crystal, symmetry, case, functional, remark, result
FeScGaAlN4, P2_1, -, r²SCAN, -, atomic volume 11.8 Å3/atom
V2NiCu, Pm, -, r²SCAN, -, density 7.70 g cm⁻³; E_hull (compound itself excluded from the hull) 35 meV per atom; atomization energy per atom 4.57 eV/atom; N(E_F) 0.73 per eV per atom
Li5Fe3O8, C2/m, "double counting: following, bands: pbesol, kelvin: 600", "PBEsol+DMFT at 600 K, paramagnetic", -, paramagnetic DFT+DMFT gap 0.7 eV; largest long-lived local moment along one axis in paramagnetic DMFT 4.62 μ_B; highest DMFT-calculated instantaneous local moment along the quantization axis 4.66 μ_B
YHfGe2N5, Pnma, -, "PET-MAD, harmonic, on a structure that the potential relaxed and DFT didn't", -, "lowest Γ-point optical phonon frequency from a machine-learned potential (negative if imaginary) 49 1/cm; MLIP highest zone-center phonon frequency without the non-analytical correction 863 1/cm; lowest vibrational wavenumber among modes that double the unit cell (machine-learned force field, negative when imaginary) 35 1/cm; largest imaginary phonon frequency from a machine-learning potential (given as negative, 0 if none) 0 1/cm; highest phonon frequency from a machine-learned interatomic potential 863 1/cm; average vibrational frequency calculated with a machine-learned force field 402 1/cm"
BaCu3Ga5, P21/m, -, r²SCAN, -, atomic volume 17.6 Å3/atom
Gd5Ru2O12, C2/m, -, r²SCAN, -, elastic shear modulus 69 GPa; Young modulus 182 GPa
CuV2S4, Fd-3m, -, r2SCAN+rVV10, -, maximum local magnetic moment 1.46 μ_B; J_s 0.30 T; absolute spin polarisation at the Fermi level 99 %; magnetic energy difference ΔE = E_other − E_FM (lowest-energy other order) 10 meV per magnetic atom
Co3Ni4Pt, Amm2, (122) surface, r²SCAN, -, E_surf 2.22 J/m²
Sc(IO3)(SeO4), P1, -, r²SCAN, -, density 3.67 g cm⁻³; atomization energy per atom 4.13 eV/atom
Mo2SiO6, P2_1, -, r²SCAN, the magnetic order is undecided, net magnetic moment μ 0.00 μB/atom
La2ScN3, P3, -, r²SCAN, -, ΔH_f -1.66 eV/atom
Cr2Au2C, P-3m1, -, r²SCAN, -, E_hull (compound itself excluded from the hull) 84 meV per atom; N(E_F) 0.31 per eV per atom
MgPt3O4, Cmmm, (021) surface, r²SCAN, -, E_surf 1.20 J/m²
Ga2SiN3, P31m, -, r²SCAN, -, density 5.21 g cm⁻³; E_hull (compound itself excluded from the hull) 152 meV per atom; atomization energy per atom 4.83 eV/atom
SrSe2, I4/mcm, -, r²SCAN, -, ΔH_f -1.57 eV/atom
GeAs2, P-421m, no spin, r2SCAN+rVV10, -, density 5.12 g cm⁻³; atomization energy per atom 3.43 eV/atom
FeZrF6, P-1, -, r2SCAN+U, -, atomic volume 15.5 Å3/atom
YFe2B2, I4/mmm, -, PBEsol, -, bulk modulus 134 GPa
CuAl2PN4(100) slab, Pnma, -, r²SCAN, -, E_surf 1.86 J/m²
FeSc2AlO6, P31m, -, r2SCAN+U, -, computed minimum direct band gap 2.14 eV
Ca5CAs2, P2_1/c, -, r²SCAN, -, atomic volume 25.1 Å3/atom
NaAgNi3O8, R-3m, -, r2SCAN+U, -, atomic volume 12.8 Å3/atom
Nb3Mo2C, P21/m, -, r²SCAN, -, ΔH_f -0.26 eV/atom
Mn2SiN3(100) slab, Cmc2_1, -, r²SCAN, -, WF 3.77 eV
TaGe9, Cmmm, -, r²SCAN, -, atomic volume 22.1 Å3/atom
LiAlHO, P2/m, -, r2SCAN+rVV10, -, density 1.87 g cm⁻³; E_hull (compound itself excluded from the hull) 153 meV per atom; atomization energy per atom 4.14 eV/atom
PtAu2ZrO5, P-1, -, r²SCAN, the magnetic order is undecided, net magnetic moment μ 0.02 μB/atom
RhVO4, Cmmm, -, r²SCAN, -, atomic volume 10.0 Å3/atom
NiPd3, P63/mmc, -, PBEsol, -, density 11.46 g cm⁻³; E_hull (compound itself excluded from the hull) 60 meV per atom; N(E_F) 2.03 per eV per atom
Ti2Mn4AlSi(112) slab, P4/mmm, -, r²SCAN, -, E_surf 1.79 J/m²
Co8Ni3Pt5, P4/mmm, -, r²SCAN, -, elastic shear modulus 93 GPa; Young modulus 244 GPa
AlSbO4 (aluminium antimonate), R32, -, r²SCAN, -, atomic volume 20.3 Å3/atom